Simulation summary

cesium rubidium iron oxide Cs3RbFeO3 (space group P-1) / PBE+U / energy of formation -1.4 eV/atom